DFT results

Task: estimate the r2SCAN+rVV10//rev-vdW-DF2 result for the dissociation of Ir(acac)(CO)* into Ir(CO)* and acac* on the Ir(211) surface (acac: acetylacetonate) (remark: the same calculation in rev-vdW-DF2 missed its lab check; the barrier may be too low, as DFT didn't follow the whole path).
Answer: forward barrier E_a,fwd, referenced to the adsorbed reactant 0.46 eV

Task: estimate the optB88-vdW//rev-vdW-DF2 result for the reaction CH2N(CH2)CHCH* → CH2NCH2* + C2H2* on Ni-terminated δ-Ni2Si(100) (axes b < a < c) (remark: the same calculation in rev-vdW-DF2 missed its lab check).
Answer: forward barrier E_a,fwd, referenced to the adsorbed reactant 1.07 eV

Q: What does rev-vdW-DF2 give for the reaction Mo(PhEt)2* → Mo(cyclo[C(CHCH3)CHCHCHCHCH])(PhEt)* + H* on Mo(110) precovered with 0.6 PhEt per nm² (1.75 nm² cell, PhEt: ethylbenzene) (remark: this method missed its lab check on clean surfaces' barriers)?
A: The forward barrier E_a,fwd, referenced to the adsorbed reactant is 0.18 eV and the TS energy shift, covered minus clean surface, gas-referenced is 0.10 eV.

Task: estimate the rev-vdW-DF2 result for the reaction MoNI* → MoI* + N* on Mo/N-terminated β-Mo2N(001) (remark: this method missed its lab check; the barrier may be far too high, as the path may not begin at the reactant's lowest pose).
Answer: forward barrier E_a,fwd, referenced to the adsorbed reactant 1.19 eV

Q: What does RPBE//rev-vdW-DF2 give for the reaction cyclo[CCHCHCHCH]* → cyclo[CCCHCHCH]* + H* on Al/Ni-terminated NiAl(110)?
A: The forward barrier E_a,fwd, referenced to the adsorbed reactant is 0.66 eV.

Q: What does RPBE//rev-vdW-DF2 give for the reaction Ti(C2H4)CpCl2* → TiCpCl2* + C2H4* on Al-terminated γ-TiAl(110)?
A: The forward barrier E_a,fwd, referenced to the adsorbed reactant is 0.23 eV.

Task: estimate the rev-vdW-DF2 result for the dissociation of adsorbed C₂H₄ into adsorbed CH₂CH and H on CH₃C-precovered Rh(111) (6.0 CH₃C per nm²) (1.01 nm² surface supercell) (remark: this method missed its lab check on clean surfaces' barriers).
Answer: forward barrier E_a,fwd, referenced to the adsorbed reactant 0.60 eV, reverse reaction barrier with respect to separately adsorbed products 0.70 eV and TS energy shift, covered minus clean surface, gas-referenced 0.49 eV

Q: What does r2SCAN+rVV10//rev-vdW-DF2 give for the reaction Ni(CO)4* → Ni(CO)3* + CO* on Ni/Si-terminated NiSi(111) (remark: the same calculation in rev-vdW-DF2 missed its lab check)?
A: The forward barrier E_a,fwd, referenced to the adsorbed reactant is 0.21 eV and the transition-state level on the energy profile, with the gas-phase reactant as zero is -1.26 eV.

Task: estimate the rev-vdW-DF2 result for SiF₃I(ads) → SiF₃(ads) + I(ads) on Si-terminated C54-phase TiSi₂(111) (remark: this method missed its lab check).
Answer: forward barrier E_a,fwd, referenced to the adsorbed reactant 0.24 eV and transition-state level on the energy profile, with the gas-phase reactant as zero -0.08 eV

Q: What does RPBE//rev-vdW-DF2 give for the reaction TiI* → Ti* + I* on Si-terminated TiSi(210) (axes b < c < a) (remark: the top lies below the separated reactants or products)?
A: The forward barrier E_a,fwd, referenced to the adsorbed reactant is 1.05 eV.

Q: What does optB88-vdW//rev-vdW-DF2 give for Al(CH₃)Cl(ads) → Al(CH₃)(ads) + Cl(ads) on the Co(0001) surface (remark: the same calculation in rev-vdW-DF2 missed its lab check)?
A: The forward barrier E_a,fwd, referenced to the adsorbed reactant is 0.03 eV.

Q: What does optB88-vdW//rev-vdW-DF2 give for the reaction Sc(CH3NC(CH3)NCH2)(Me-amd)2* → Sc(Me-amd)2* + CH3NC(CH3)NCH2* on Al/Sc-terminated Al3Sc(111) (Me-amd: N,N'-dimethylacetamidinate) (remark: the same calculation in rev-vdW-DF2 missed its lab check; the barrier may be too low, as DFT didn't follow the whole path)?
A: The forward barrier E_a,fwd, referenced to the adsorbed reactant is 0.54 eV.